Calculated properties

amorphous SiO2 on rutile SnO2(101), O atom (bonded to 3 Sn at 2.05 to 2.06 Å; 5.7 Å into the rutile SnO2 from the interface) in a stack by r2SCAN ΔSCF on HSE06 geometries (remark: atoms' shifts narrowly missed their lab check; one small model of the interface) => core-level O 1s binding-energy shift (relative to the mean line inside the rutile SnO2) 0.12 eV
In-Zn-O in the amorphous phase (In:Zn at. ratio 1:5), O atom (of those within 4 Å) whose 1s level changes most at an O vacancy (charge 0) by r2SCAN ΔSCF (remark: not checked against measurements; a learned potential made the glass; some sites may ionize in a larger cell) => average O 1s binding energy shift of 8 sites with respect to the O average in the defect-free film 0.10 eV, O 1s BE shift vs. the defect-free film's O mean (lowest of 8 sites) -0.56 eV, maximum ΔEB(O 1s) over 8 sites, referenced to the mean for O in the defect-free film 0.50 eV, O 1s ΔBE spread (1σ over 8 sites) 0.31 eV, mean core-level binding-energy shift ΔEB of O 1s (3 sites bonded to 1 In and 3 Zn, zero at the O average of the defect-free film) 0.33 eV, mean O 1s binding energy of the 3 sites bound to 4 Zn minus that of all O atoms in the defect-free film 0.09 eV
all-amorphous HfO2-on-SiO2 stack, O atom (bonded to 1 H at 0.97 Å and 3 Hf at 2.15 to 2.33 Å; bonded to the added H; 4.4 Å into the amorphous HfO2 from the interface) at interstitial H (charge +1; 4.6 Å into the amorphous HfO2 from the interface) in a stack by PBEsol ΔSCF on HSE06 geometries (remark: atoms' shifts narrowly missed their lab check; one small model of the interface) => O 1s binding energy shift relative to the average inside the defect-free amorphous HfO2 1.89 eV, initial-state contribution to the O 1s core-level shift relative to the mean line position inside defect-free amorphous HfO2 1.22 eV, final-state contribution to the O 1s core-level shift relative to the mean line inside defect-free amorphous HfO2 0.67 eV
bare Cu(111), O atom (bonded to S) of intact adsorbed MeSO3H, coverage 1.14 per nm² by RPBE ΔSCF on r2SCAN+rVV10 geometries (remark: not checked against measurements) => core-level O 1s binding-energy shift (relative to O bonded to S in gaseous MeSO3H, after adding the adsorbate-free surface's work function) -1.53 eV
amorphous mixed oxide of indium, gallium and zinc in the atomic proportions 2:3:1, O atom (neighbours Ga at 1.83 Å (which has 4 O), Ga at 1.84 Å (4 O), Zn at 2.06 Å (4 O)), quenched, defect-free, sample ID 1 by HSE06 ΔSCF on r2SCAN geometries (remark: not checked against measurements; a learned potential made the glass) => O 1s XPS binding energy shift vs. the mean over O atoms in the defect-free film 0.35 eV
(101) face of alpha-cristobalite SiO2 carrying 4.9 hydroxyls per square nanometre as single silanols, O atom (in a molecule with no bond to the surface; bonded to C; accepting 2 H bonds from O) of intact adsorbed acetic acid, coverage 0.61 × 10¹⁴ cm⁻² by PBEsol ΔSCF on r2SCAN+rVV10 geometries (remark: not checked against measurements) => O 1s core-level shift with respect to C-bound O in gaseous AcOH 0.09 eV
(001) silicon with HfO2 over a nitrogen-containing SiO2 interlayer, O atom (bonded to 2 Si at 1.65 to 1.66 Å with an angle of 142°; 1.7 Å from the defect's centre; 0.1 Å into the amorphous SiO2 from the Si/SiO2 interface at the channel's upper face) at a Si dangling bond (backed by two Si and one O) (charge 0; spin moment 1 μB; 0.4 Å into the Si from the Si/SiO2 interface at the channel's upper face) in a stack by PBEsol ΔSCF on HSE06 geometries (remark: atoms' shifts narrowly missed their lab check; one small model of the interface; the mean of any spin-split line) => O 1s BE shift vs. the mean BE inside defect-free a-SiO2 on the channel's top surface -0.89 eV
SiO2/Si(110) stack (structure 2), O atom (bonded to 2 Si at 1.61 to 1.62 Å with an angle of 122°; 3.3 Å from the defect's centre; 0.5 Å into the amorphous SiO2 from the interface) at a Si dangling bond (backed by three Si, a centre of the Pb family) (charge 0; spin moment 1 μB; 2.2 Å into the Si from the interface) in a stack by PBEsol ΔSCF on HSE06 geometries (remark: atoms' shifts narrowly missed their lab check; one small model of the interface; the mean of any spin-split line) => O 1s binding energy shift relative to the average inside the defect-free amorphous SiO2 -1.07 eV